Computed values

## tetragonal Ti$_{2}$V$_{2}$Zn (I4/mmm)
r2SCAN meta-GGA results
remark: metallic, and in good metals electrons carry most of the heat
Pugh's ratio B/G: 2.23
longitudinal sound velocity v$_{L}$: 5.52 km/s
transverse acoustic velocity: 2.93 km/s
average sound speed v$_{avg}$: 3.27 km/s
θ$_{Debye}$: 394 K
theoretical minimum κ$_{L}$: 1.0 W/(m K)

## tetragonal RuAu$_{2}$Zn$_{5}$ (I4/mmm)
r2SCAN meta-GGA results
remark: metallic, and in good metals electrons carry most of the heat
Pugh's ratio B/G: 2.95
longitudinal sound velocity v$_{L}$: 4.16 km/s
transverse acoustic velocity: 2.01 km/s
average sound speed v$_{avg}$: 2.26 km/s
θ$_{Debye}$: 275 K
theoretical minimum κ$_{L}$: 0.76 W/(m K)

## monoclinic La$_{4}$SiAs$_{2}$Se (P2/m)
r2SCAN+rVV10 results
remark: metallic, and in good metals electrons carry most of the heat
Pugh's ratio B/G: 1.69
longitudinal sound velocity v$_{L}$: 4.61 km/s
transverse acoustic velocity: 2.65 km/s
average sound speed v$_{avg}$: 2.95 km/s
θ$_{Debye}$: 284 K
theoretical minimum κ$_{L}$: 0.58 W/(m K)

## monoclinic SrSbO$_{3}$ (P2$_{1}$/c)
r2SCAN meta-GGA results
Pugh's ratio B/G: 2.34
longitudinal sound velocity v$_{L}$: 6.03 km/s
transverse acoustic velocity: 3.15 km/s
average sound speed v$_{avg}$: 3.52 km/s
θ$_{Debye}$: 432 K
theoretical minimum κ$_{L}$: 1.2 W/(m K)

## TiW4Si10 (I4/mmm)
r2SCAN meta-GGA results
remark: metallic, and in good metals electrons carry most of the heat
Pugh's ratio B/G: 1.14
longitudinal sound velocity v$_{L}$: 7.29 km/s
transverse acoustic velocity: 4.63 km/s
average sound speed v$_{avg}$: 5.09 km/s
θ$_{Debye}$: 636 K
theoretical minimum κ$_{L}$: 1.6 W/(m K)

## cubic K$_{2}$B$_{12}$H$_{12}$ (Fm$\bar{3}$)
r2SCAN meta-GGA results
Pugh's ratio B/G: 2.24
longitudinal sound velocity v$_{L}$: 4.11 km/s
transverse acoustic velocity: 2.17 km/s
average sound speed v$_{avg}$: 2.43 km/s
θ$_{Debye}$: 322 K
theoretical minimum κ$_{L}$: 0.93 W/(m K)

## tetragonal SrLa$_{2}$Mn$_{2}$O$_{7}$ (I4mm)
r2SCAN+U results
remark: metallic, and in good metals electrons carry most of the heat
Pugh's ratio B/G: 1.91
longitudinal sound velocity v$_{L}$: 6.45 km/s
transverse acoustic velocity: 3.58 km/s
average sound speed v$_{avg}$: 3.99 km/s
θ$_{Debye}$: 507 K
theoretical minimum κ$_{L}$: 1.4 W/(m K)

## YbNiC2 (Amm2)
r2SCAN meta-GGA results
remark: metallic, and in good metals electrons carry most of the heat
Pugh's ratio B/G: 1.47
longitudinal sound velocity v$_{L}$: 5.50 km/s
transverse acoustic velocity: 3.28 km/s
average sound speed v$_{avg}$: 3.64 km/s
θ$_{Debye}$: 474 K
theoretical minimum κ$_{L}$: 1.3 W/(m K)

## orthorhombic HfTi$_{4}$Al (Cmmm)
r2SCAN meta-GGA results
remark: metallic, and in good metals electrons carry most of the heat
Pugh's ratio B/G: 2.09
longitudinal sound velocity v$_{L}$: 5.16 km/s
transverse acoustic velocity: 2.79 km/s
average sound speed v$_{avg}$: 3.11 km/s
θ$_{Debye}$: 355 K
theoretical minimum κ$_{L}$: 0.88 W/(m K)

## tetragonal ScMn$_{2}$Ge$_{2}$ (I4/mmm)
r2SCAN meta-GGA results
remark: metallic, and in good metals electrons carry most of the heat
Pugh's ratio B/G: 1.73
longitudinal sound velocity v$_{L}$: 4.87 km/s
transverse acoustic velocity: 2.78 km/s
average sound speed v$_{avg}$: 3.09 km/s
θ$_{Debye}$: 361 K
theoretical minimum κ$_{L}$: 0.89 W/(m K)

## monohydrocalcite (CaCO$_{3}$·H$_{2}$O)
r2SCAN+rVV10 results
Pugh's ratio B/G: 1.76
longitudinal sound velocity v$_{L}$: 6.37 km/s
transverse acoustic velocity: 3.62 km/s
average sound speed v$_{avg}$: 4.03 km/s
θ$_{Debye}$: 561 K
theoretical minimum κ$_{L}$: 1.7 W/(m K)

## Ni2MnPtO8 (P2/m)
r2SCAN+U results
remark: metallic, and in good metals electrons carry most of the heat
Pugh's ratio B/G: 1.64
longitudinal sound velocity v$_{L}$: 6.05 km/s
transverse acoustic velocity: 3.51 km/s
average sound speed v$_{avg}$: 3.90 km/s
θ$_{Debye}$: 546 K
theoretical minimum κ$_{L}$: 1.6 W/(m K)

## orthorhombic Zr$_{5}$Nb (Cmmm)
r2SCAN meta-GGA results
remark: metallic, and in good metals electrons carry most of the heat
Pugh's ratio B/G: 3.65
longitudinal sound velocity v$_{L}$: 4.33 km/s
transverse acoustic velocity: 1.94 km/s
average sound speed v$_{avg}$: 2.19 km/s
θ$_{Debye}$: 231 K
theoretical minimum κ$_{L}$: 0.58 W/(m K)

## orthorhombic Sr$_{2}$Rh$_{2}$CuGe$_{3}$ (Amm2)
r2SCAN meta-GGA results
remark: metallic, and in good metals electrons carry most of the heat
Pugh's ratio B/G: 1.89
longitudinal sound velocity v$_{L}$: 4.70 km/s
transverse acoustic velocity: 2.62 km/s
average sound speed v$_{avg}$: 2.92 km/s
θ$_{Debye}$: 320 K
theoretical minimum κ$_{L}$: 0.75 W/(m K)

## Ag2Sb2S5 (P-1)
r2SCAN meta-GGA results
Pugh's ratio B/G: 2.37
longitudinal sound velocity v$_{L}$: 3.05 km/s
transverse acoustic velocity: 1.59 km/s
average sound speed v$_{avg}$: 1.78 km/s
θ$_{Debye}$: 182 K
theoretical minimum κ$_{L}$: 0.41 W/(m K)

## chalcopyrite Ga$_{2}$SbAs
r2SCAN+rVV10 results
Pugh's ratio B/G: 1.58
longitudinal sound velocity v$_{L}$: 4.64 km/s
transverse acoustic velocity: 2.71 km/s
average sound speed v$_{avg}$: 3.01 km/s
θ$_{Debye}$: 305 K
theoretical minimum κ$_{L}$: 0.65 W/(m K)